Computed values

PET-MAD-S 1.6 (machine-learned potential) run on Fr4K2I5Cl (space group P-3m1) finished: Debye temperature ΘD from the average sound velocity = 92.31 K
DFT (PBEsol) run on orthorhombic Li5Cu (space group Amm2, orthorhombic) finished: V/N = 16.3 Å3/atom
r2SCAN+SOC run on cubic K2ZrTaO6 (space group Fm-3m, cubic), hafnium atom occupying a zirconium lattice site (Hf_Zr), 1 out of 4 finished: substitution energy = -0.22 eV
r2SCAN+D4 run on cubic AgS2 (space group Pa-3, cubic), neutral silver vacancy defect (v_Ag), 24-atom host supercell finished: electronic DOS in a window of about ±0.4 eV centered on the Fermi energy = 0.432 states/eV per atom
r2SCAN meta-GGA run on tetragonal Ta8Ni (space group I4/mmm, tetragonal) finished: electronic DOS in a window of about ±0.2 eV centered on the Fermi energy = 0.802 states/eV per atom
GFN1-xTB (tight binding) run on rhombohedral CaMo6Se8 (space group R-3, rhombohedral), tellurium atom occupying a selenium lattice site (Te_Se) (next to 1 Ca and 3 Mo), 1 out of 16 finished: electronic DOS in a window of about ±0.4 eV centered on the Fermi energy = 0.720 states/eV per atom
WC run on monoclinic PtPd2Ag6 (space group C2/m, monoclinic), gold atom occupying a silver lattice site (Au_Ag) (next to 8 Ag, 1 Pd and 3 Pt), dopant: Au, 16.7% finished: electronic DOS in a window of about ±0.4 eV centered on the Fermi energy = 0.360 states/eV per atom
r2SCAN meta-GGA run on tetragonal BaAuIn2Ge (space group I4mm, tetragonal) finished: a-axis lattice constant = 4.690 Å, c lattice constant = 11.78 Å
PET-OMat-S (machine-learned potential) run on Sn3SiGe4C8 (space group Fmm2) finished: K0 = 149 GPa
DFT-LDA run on hexagonal La3CuSiS7 (space group P63, hexagonal), bismuth atom occupying a sulfur lattice site (Bi_S) (site 2 of 3), 1 out of 14 (remark: doubtful: the moment doesn't fit the electron count, so bands are partly filled on this k-mesh) finished: net spin magnetic moment per cell = 0.521 Bohr magnetons, highest spin magnetic moment among all atomic sites = 0.241 Bohr magnetons
HSE06 hybrid DFT run on monoclinic K2PbSn2Se4 (space group C2/m, monoclinic) finished: V/N = 31.7 Å3/atom
vdW-DF-cx run on Zr2PS2 (space group R-3m), C substituting for S, 1 in 14 (remark: doubtful: it includes the strain energy of another functional's geometry) finished: substitution energy = 4.10 eV
DFT (PBEsol) run on rutile MgF2(001) slab (space group P42/mnm, tetragonal), t_film = 13.8 Å finished: specific surface energy = 1.03 J/m^2
r2SCAN meta-GGA run on SnGeSi2O8 (space group P1) finished: formation energy per atom = -2.30 eV atom⁻¹
v2-sregTM run on rhombohedral InGeBr3(10-11) slab (space group R-3, rhombohedral), t_film = 12.2 Å finished: E_vac − E_CBM = 3.43 eV
B1WC run on zircon-type BiVO4, ruthenium atom occupying a bismuth lattice site (Ru_Bi), 1 out of 6 finished: theoretical largest gap near EF = 2.378 eV, theoretical energy of the lowest unoccupied state relative to the highest occupied state = 2.378 eV, net spin magnetic moment per cell = 5 Bohr magnetons, highest spin magnetic moment among all atomic sites = 3.891 Bohr magnetons
HSE06 hybrid DFT run on monoclinic BaSr3Zr4O12 (space group Pm, monoclinic), tin atom occupying a zirconium lattice site (Sn_Zr) (site 1 of 2), 1 out of 8 finished: substitution energy = 5.60 eV
AM05 run on rhombohedral RbK2LaBr6 (space group R3, rhombohedral), neutral potassium interstitial (K_i), 40-atom host supercell finished: net spin magnetic moment per cell = 1 Bohr magnetons, highest spin magnetic moment among all atomic sites = 0.295 Bohr magnetons
EV93 run on BeHg3S4 (space group I-42m), Bi substituting for Hg (site 1 of 2), 1 in 24 finished: theoretical largest gap near EF = 1.095 eV, theoretical energy of the lowest unoccupied state relative to the highest occupied state = 0.000 eV
DFT-LDA run on monoclinic TaOCl2Br (space group C2/m, monoclinic), selenium atom occupying a chlorine lattice site (Se_Cl) (2-fold site), 1 out of 12 finished: net spin magnetic moment per cell = 1 Bohr magnetons, highest spin magnetic moment among all atomic sites = 0.725 Bohr magnetons
HSE06 hybrid DFT run on cubic Nb6NiAu (space group Pm-3, cubic), cobalt atom occupying a nickel lattice site (Co_Ni), 1 out of 4 finished: substitution energy = 0.63 eV
DFT-LDA run on monoclinic MgZn2O3 (space group P21/m, monoclinic), cadmium atom occupying a zinc lattice site (Cd_Zn) (site 2 of 2), 1 out of 8 (remark: doubtful: it includes the strain energy of another functional's geometry) finished: substitution energy = 1.37 eV
r2SCAN+SOC run on tetragonal ZrTa2NbN4 (space group P4mm, tetragonal), tin atom occupying a zirconium lattice site (Sn_Zr), 1 out of 4 finished: electronic DOS in a window of about ±0.4 eV centered on the Fermi energy = 0.370 states/eV per atom
HSE06 hybrid DFT run on La2RhSi3 (space group P6/mmm), neutral N interstitial, 24-atom cell, from the pure elements (remark: doubtful: it includes the strain energy of another functional's geometry) finished: E_f = 0.17 eV